First-principles data

- one additional O atom incorporated in an amorphous W36Si14N50 matrix, averaged over structural models, excluding tunneling: PBEsol + harmonic transition-state theory on rescaled r²SCAN geometries and vibrations (remark: not checked against measurements; for H in metallic glasses such barriers are mostly above the measured ones; a learned potential made the glass; may be off by several orders of magnitude) log10 diffusivity (m²/s, 25 °C) -62.9, log10 diffusivity (m²/s, 100 °C) -51.6, log10 diffusivity (m²/s, 400 °C) -31.5
- Ti2AlN (P6_3/mmc), interstitial F diffusion, fast-diffusion direction, parallel to the (001) plane: r²SCAN + harmonic transition-state theory (remark: not checked against measurements; one saddle of the network is mostly a move of host atoms, with an assumed prefactor) log₁₀ D (D in m²/s) at 100 °C -22.4, log₁₀ D (D in m²/s) at 400 °C -15.1, log₁₀ D (D in m²/s) at 800 °C -11.8, activation energy for diffusion from the Arrhenius slope at 400 °C 1.21 eV, base-10 logarithm of the Arrhenius prefactor for diffusion in m²/s at 400 °C -6.1
- RuTi (Pm-3m), interstitial N diffusion: r²SCAN+rVV10 + harmonic transition-state theory on rescaled r²SCAN geometries and vibrations (remark: not checked against measurements) log₁₀ D (D in m²/s) at 100 °C -33.9, log₁₀ D (D in m²/s) at 400 °C -21.7, log₁₀ D (D in m²/s) at 800 °C -16.0, activation energy for diffusion from the Arrhenius slope at 400 °C 2.03 eV, base-10 logarithm of the Arrhenius prefactor for diffusion in m²/s at 400 °C -6.5
- one additional C atom incorporated in an amorphous Ta50Si20N30 matrix, averaged over structural models, excluding tunneling: r²SCAN + harmonic transition-state theory (remark: not checked against measurements; a cell of the glass isn't fully settled; the settled glass's own saddles weren't calculated, which makes the barrier unsure; a most stable site has a host atom moved to another place, and a lower one may have been missed; for H in metallic glasses such barriers are mostly above the measured ones; a learned potential made the glass; may be off by several orders of magnitude) log10 diffusivity (m²/s, 25 °C) -52.5, log10 diffusivity (m²/s, 100 °C) -43.3, log10 diffusivity (m²/s, 400 °C) -26.9
- WSi2 (I4/mmm), He migration by the interstitial mechanism, in the fastest direction, within the (001) plane: PBEsol + harmonic transition-state theory on rescaled r²SCAN geometries and vibrations (remark: not checked against measurements; most of the impurity would be trapped at vacancies, so a measured diffusivity would be lower) log₁₀ D (D in m²/s) at 100 °C -14.8, log₁₀ D (D in m²/s) at 400 °C -10.8, log₁₀ D (D in m²/s) at 800 °C -9.0, activation energy for diffusion from the Arrhenius slope at 400 °C 0.67 eV, base-10 logarithm of the Arrhenius prefactor for diffusion in m²/s at 400 °C -5.8
- Ta4N5 (I4/m), interstitial C diffusion, via kick-out of N by C, along the slowest diffusion direction, in the (001) plane: r²SCAN+rVV10 + harmonic transition-state theory on rescaled r²SCAN geometries and vibrations (remark: not checked against measurements; most of the impurity would be trapped at vacancies, so a measured diffusivity would be lower) log₁₀ D (D in m²/s) at 100 °C -61.7, log₁₀ D (D in m²/s) at 400 °C -36.4, log₁₀ D (D in m²/s) at 800 °C -24.7, activation energy for diffusion from the Arrhenius slope at 400 °C 4.20 eV, base-10 logarithm of the Arrhenius prefactor for diffusion in m²/s at 400 °C -5.0
- nickel (Fm-3m), interstitial Br diffusion, FM spin configuration: PBEsol + harmonic transition-state theory on rescaled RPBE geometries and vibrations (remark: not checked against measurements; the small cell strains the interstitial, raising its energy; the small cell strains the saddle, raising its energy; most of the impurity would be trapped at vacancies, so a measured diffusivity would be lower) log₁₀ D (D in m²/s) at 100 °C -15.6, log₁₀ D (D in m²/s) at 400 °C -12.0, log₁₀ D (D in m²/s) at 800 °C -10.3, activation energy for diffusion from the Arrhenius slope at 400 °C 0.60 eV, base-10 logarithm of the Arrhenius prefactor for diffusion in m²/s at 400 °C -7.5
- hafnium diboride (P6/mmm), interstitial F diffusion, [001] direction, where diffusivity is lowest: r²SCAN+rVV10 + harmonic transition-state theory on rescaled r²SCAN geometries and vibrations (remark: not checked against measurements; most of the impurity would be trapped at vacancies, so a measured diffusivity would be lower) log₁₀ D (D in m²/s) at 100 °C -34.4, log₁₀ D (D in m²/s) at 400 °C -21.4, log₁₀ D (D in m²/s) at 800 °C -15.4, activation energy for diffusion from the Arrhenius slope at 400 °C 2.16 eV, base-10 logarithm of the Arrhenius prefactor for diffusion in m²/s at 400 °C -5.3
- gold (Fm-3m), interstitial N diffusion: r²SCAN + harmonic transition-state theory (remark: this method missed its lab check on diffusivities) log₁₀ D (D in m²/s) at 100 °C -15.4, log₁₀ D (D in m²/s) at 400 °C -11.3, log₁₀ D (D in m²/s) at 800 °C -9.4, activation energy for diffusion from the Arrhenius slope at 400 °C 0.68 eV, base-10 logarithm of the Arrhenius prefactor for diffusion in m²/s at 400 °C -6.2
- vanadium disilicide (P6_222), interstitial N diffusion, [001] direction, where diffusivity is lowest: r²SCAN + harmonic transition-state theory (remark: not checked against measurements) log₁₀ D (D in m²/s) at 100 °C -19.7, log₁₀ D (D in m²/s) at 400 °C -13.5, log₁₀ D (D in m²/s) at 800 °C -10.7, activation energy for diffusion from the Arrhenius slope at 400 °C 1.02 eV, base-10 logarithm of the Arrhenius prefactor for diffusion in m²/s at 400 °C -5.9
- Ti5Si3 (P63/mcm), Ar migration by the interstitial mechanism, in the fastest direction, along [001]: r²SCAN+rVV10 + harmonic transition-state theory on rescaled r²SCAN geometries and vibrations (remark: not checked against measurements; one saddle of the network is mostly a move of host atoms, with an assumed prefactor) log₁₀ D (D in m²/s) at 100 °C -37.5, log₁₀ D (D in m²/s) at 400 °C -23.8, log₁₀ D (D in m²/s) at 800 °C -17.5, activation energy for diffusion from the Arrhenius slope at 400 °C 2.27 eV, base-10 logarithm of the Arrhenius prefactor for diffusion in m²/s at 400 °C -6.8
- niobium nitride (P-6m2), interstitial O diffusion, along the slowest direction, in the (001) plane: r²SCAN+rVV10 + harmonic transition-state theory on rescaled r²SCAN geometries and vibrations (remark: not checked against measurements; a lower path may have been missed; most of the impurity would be trapped at vacancies, so a measured diffusivity would be lower) log₁₀ D (D in m²/s) at 100 °C -61.3, log₁₀ D (D in m²/s) at 400 °C -36.5, log₁₀ D (D in m²/s) at 800 °C -25.0, activation energy for diffusion from the Arrhenius slope at 400 °C 4.13 eV, base-10 logarithm of the Arrhenius prefactor for diffusion in m²/s at 400 °C -5.6